Within PET-OMat-S (machine-learned potential), tetragonal CoCuNi2Pd4 (space group P4mm, tetragonal) is found to have a single-crystal elastic constant C44 of 97.93 GPa, a ν (Hill average) of 0.327, a polycrystalline longitudinal elastic wave velocity vl of 4.907 km/s, a polycrystalline shear wave velocity of 2.487 km/s and an elastic-constant Debye temperature TD of 350.1 K. Within PET-MAD-S 1.6 (machine-learned potential), Zr5Ga2C3 (space group R-3m) is found to have a single-crystal elastic constant C44 of 93.00 GPa, a ν (Hill average) of 0.205, a polycrystalline longitudinal elastic wave velocity vl of 6.413 km/s, a polycrystalline shear wave velocity of 3.908 km/s and an elastic-constant Debye temperature TD of 507.4 K. Within MACE-MPA-0 (machine-learned potential), trigonal Hf2Ni3Si4 (space group P-3m1, trigonal) is found to have a single-crystal elastic constant C44 of 36.67 GPa, a ν (Hill average) of 0.363, a polycrystalline longitudinal elastic wave velocity vl of 5.025 km/s, a polycrystalline shear wave velocity of 2.327 km/s and an elastic-constant Debye temperature TD of 314.5 K. tetragonal Co2Ga2Sc (space group I4/mmm, tetragonal) was studied in PET-OMat-S (machine-learned potential), where its single-crystal elastic constant C44 equals 29.62 GPa, its ν (Hill average) equals 0.386, its polycrystalline longitudinal elastic wave velocity vl equals 4.885 km/s, its polycrystalline shear wave velocity equals 2.106 km/s and its elastic-constant Debye temperature TD equals 285.6 K. Within MACE-MPA-0 (machine-learned potential), tetragonal FeGe2Sc2Zn4 (space group I4/mmm, tetragonal) (on the lattice of Sc2FeAl4Ge2) is found to have a single-crystal elastic constant C44 of 42.27 GPa, a ν (Hill average) of 0.318, a polycrystalline longitudinal elastic wave velocity vl of 5.087 km/s, a polycrystalline shear wave velocity of 2.629 km/s and an elastic-constant Debye temperature TD of 339.8 K. Y2PdAg (space group Fm-3m) (on the lattice of Sc2PdAg) was studied in GGA-PBEsol, where its single-crystal elastic constant C44 equals 60.68 GPa, its ν (Hill average) equals 0.395, its polycrystalline longitudinal elastic wave velocity vl equals 4.988 km/s, its polycrystalline shear wave velocity equals 2.078 km/s and its elastic-constant Debye temperature TD equals 265.4 K. Within MACE-MPA-0 (machine-learned potential), TiS (space group I41md) is found to have a single-crystal elastic constant C44 of 78.16 GPa, a ν (Hill average) of 0.291, a polycrystalline longitudinal elastic wave velocity vl of 7.791 km/s, a polycrystalline shear wave velocity of 4.232 km/s and an elastic-constant Debye temperature TD of 572.4 K. trigonal Mn2SeTe (space group P3m1, trigonal) was studied in r²SCAN (remark: not the ground state), where its single-crystal elastic constant C44 equals 11.77 GPa, its highest spin moment of any atom equals 4.599 μB, its ν (Hill average) equals 0.371, its polycrystalline longitudinal elastic wave velocity vl equals 3.806 km/s, its polycrystalline shear wave velocity equals 1.721 km/s and its elastic-constant Debye temperature TD equals 187.9 K. rhombohedral La2O6SrZr (space group R-3, rhombohedral) was studied in SevenNet-l3i5 (machine-learned potential), where its single-crystal elastic constant C44 equals 42.96 GPa, its ν (Hill average) equals 0.272, its polycrystalline longitudinal elastic wave velocity vl equals 5.324 km/s, its polycrystalline shear wave velocity equals 2.979 km/s and its elastic-constant Debye temperature TD equals 387.5 K. Fe4CuAl5 (space group P4/mmm) was studied in MACE-MPA-0 (machine-learned potential), where its single-crystal elastic constant C44 equals 126.1 GPa, its ν (Hill average) equals 0.251, its polycrystalline longitudinal elastic wave velocity vl equals 6.562 km/s, its polycrystalline shear wave velocity equals 3.782 km/s and its elastic-constant Debye temperature TD equals 547.3 K. Within PET-OMat-S (machine-learned potential), hexagonal Ge4HfPt6 (space group P-6m2, hexagonal) is found to have a single-crystal elastic constant C44 of 32.66 GPa, a ν (Hill average) of 0.398, a polycrystalline longitudinal elastic wave velocity vl of 3.679 km/s, a polycrystalline shear wave velocity of 1.518 km/s and an elastic-constant Debye temperature TD of 199.7 K. tetragonal Al2GaN5Tl2 (space group I-4m2, tetragonal) was studied in PET-OMat-S+D3(BJ) (machine-learned potential), where its single-crystal elastic constant C44 equals 58.28 GPa, its ν (Hill average) equals 0.326, its polycrystalline longitudinal elastic wave velocity vl equals 5.458 km/s, its polycrystalline shear wave velocity equals 2.771 km/s and its elastic-constant Debye temperature TD equals 391.4 K. trigonal K2SSe3Ta2 (space group P3m1, trigonal) was studied in PET-OMat-S (machine-learned potential), where its single-crystal elastic constant C44 equals 38.69 GPa, its ν (Hill average) equals 0.248, its polycrystalline longitudinal elastic wave velocity vl equals 4.181 km/s, its polycrystalline shear wave velocity equals 2.420 km/s and its elastic-constant Debye temperature TD equals 284.1 K. In experiments on TlGaTe2 (I4/mcm), the Debye temperature is 155 K (TlSe type). tetragonal thallium gallium telluride (space group I4/mcm, tetragonal) was studied in GGA-PBEsol, where its single-crystal elastic constant C44 equals 18.48 GPa, its ν (Hill average) equals 0.259, its polycrystalline longitudinal elastic wave velocity vl equals 2.607 km/s, its polycrystalline shear wave velocity equals 1.486 km/s and its elastic-constant Debye temperature TD equals 159.2 K. Within PET-OMAD-S (machine-learned potential), tetragonal B2Ir2Pb (space group I4/mmm, tetragonal) is found to have a single-crystal elastic constant C44 of 0.84 GPa and a ν (Hill average) of 0.448. hexagonal Co5Ta (space group P-62m, hexagonal) was studied in EAM (force field), where its single-crystal elastic constant C44 equals 76.56 GPa, its ν (Hill average) equals 0.346, its polycrystalline longitudinal elastic wave velocity vl equals 5.226 km/s, its polycrystalline shear wave velocity equals 2.535 km/s and its elastic-constant Debye temperature TD equals 371.0 K. Within GGA-PBEsol, rhombohedral Cu3NO3Se (space group R3c, rhombohedral) is found to have a single-crystal elastic constant C44 of 6.20 GPa. Within r²SCAN, hexagonal HfPtSi (space group P-62m, hexagonal) (on the lattice of TiPtSi) is found to have a single-crystal elastic constant C44 of 151.2 GPa, a ν (Hill average) of 0.309, a polycrystalline longitudinal elastic wave velocity vl of 5.506 km/s, a polycrystalline shear wave velocity of 2.897 km/s and an elastic-constant Debye temperature TD of 392.5 K. hexagonal InMg3N3 (space group P63/mmc, hexagonal) was studied in PET-OMat-S (machine-learned potential), where its single-crystal elastic constant C44 equals 20.98 GPa and its ν (Hill average) equals 0.337. Within MACE-MPA-0 (machine-learned potential), Sc3Zn4 (space group I4/mmm) is found to have a single-crystal elastic constant C44 of 49.95 GPa, a ν (Hill average) of 0.270, a polycrystalline longitudinal elastic wave velocity vl of 4.703 km/s, a polycrystalline shear wave velocity of 2.639 km/s and an elastic-constant Debye temperature TD of 331.7 K. Within PET-MAD-S 1.6 (machine-learned potential), trigonal Br6MgSn (space group P312, trigonal) is found to have a single-crystal elastic constant C44 of 19.00 GPa, a ν (Hill average) of 0.259, a polycrystalline longitudinal elastic wave velocity vl of 3.529 km/s, a polycrystalline shear wave velocity of 2.012 km/s and an elastic-constant Debye temperature TD of 218.4 K. rhombohedral KNa2P (space group R3m, rhombohedral) was studied in GGA-PBEsol, where its single-crystal elastic constant C44 equals 4.84 GPa, its ν (Hill average) equals 0.245, its polycrystalline longitudinal elastic wave velocity vl equals 4.184 km/s, its polycrystalline shear wave velocity equals 2.431 km/s and its elastic-constant Debye temperature TD equals 259.3 K. Within MACE-MPA-0 (machine-learned potential), rhombohedral Ge3MnTe4 (space group R-3m, rhombohedral) is found to have a single-crystal elastic constant C44 of 41.20 GPa, a ν (Hill average) of 0.269, a polycrystalline longitudinal elastic wave velocity vl of 3.728 km/s, a polycrystalline shear wave velocity of 2.097 km/s and an elastic-constant Debye temperature TD of 232.8 K. Within GGA-PBEsol, rhombohedral AuN2Nb (space group R-3m, rhombohedral) is found to have a single-crystal elastic constant C44 of 26.84 GPa and a ν (Hill average) of 0.352. tetragonal AgCu2SbSe4 (space group I-42m, tetragonal) was studied in SevenNet-l3i5 (machine-learned potential), where its single-crystal elastic constant C44 equals 16.15 GPa, its ν (Hill average) equals 0.383, its polycrystalline longitudinal elastic wave velocity vl equals 3.552 km/s, its polycrystalline shear wave velocity equals 1.545 km/s and its elastic-constant Debye temperature TD equals 177.8 K. trigonal BeHgMgS3 (space group P3m1, trigonal) was studied in PET-MAD-S 1.6+D3(BJ) (machine-learned potential), where its single-crystal elastic constant C44 equals 15.99 GPa, its ν (Hill average) equals 0.354, its polycrystalline longitudinal elastic wave velocity vl equals 4.577 km/s, its polycrystalline shear wave velocity equals 2.173 km/s and its elastic-constant Debye temperature TD equals 266.0 K. Within PET-OMat-S (machine-learned potential), hexagonal EuPd5 (space group P6/mmm, hexagonal) is found to have a single-crystal elastic constant C44 of 47.64 GPa, a ν (Hill average) of 0.321, a polycrystalline longitudinal elastic wave velocity vl of 4.198 km/s, a polycrystalline shear wave velocity of 2.156 km/s and an elastic-constant Debye temperature TD of 270.9 K. Within MACE-MPA-0 (machine-learned potential), AgPt4Zn3 (space group I4/mmm) is found to have a single-crystal elastic constant C44 of 64.41 GPa, a ν (Hill average) of 0.340, a polycrystalline longitudinal elastic wave velocity vl of 3.976 km/s, a polycrystalline shear wave velocity of 1.957 km/s and an elastic-constant Debye temperature TD of 264.5 K. tetragonal Cu5Pt3 (space group P4/mmm, tetragonal) was studied in EAM (force field), where its single-crystal elastic constant C44 equals 76.10 GPa, its ν (Hill average) equals 0.377, its polycrystalline longitudinal elastic wave velocity vl equals 3.882 km/s, its polycrystalline shear wave velocity equals 1.723 km/s and its elastic-constant Debye temperature TD equals 251.0 K. Within EAM (force field), tetragonal PtTa8 (space group I4/mmm, tetragonal) is found to have a single-crystal elastic constant C44 of 81.64 GPa, a ν (Hill average) of 0.350, a polycrystalline longitudinal elastic wave velocity vl of 4.035 km/s, a polycrystalline shear wave velocity of 1.938 km/s and an elastic-constant Debye temperature TD of 248.0 K. Within HSE, cubic N8SnZr5 (space group F-43m, cubic) is found to have a single-crystal elastic constant C44 of 122.5 GPa, a ν (Hill average) of 0.295, a polycrystalline longitudinal elastic wave velocity vl of 7.631 km/s, a polycrystalline shear wave velocity of 4.113 km/s and an elastic-constant Debye temperature TD of 575.1 K. tetragonal CoFe6Ni3 (space group P4mm, tetragonal) was studied in MEAM (force field), where its single-crystal elastic constant C44 equals 83.83 GPa, its ν (Hill average) equals 0.351, its polycrystalline longitudinal elastic wave velocity vl equals 5.675 km/s, its polycrystalline shear wave velocity equals 2.717 km/s and its elastic-constant Debye temperature TD equals 402.5 K.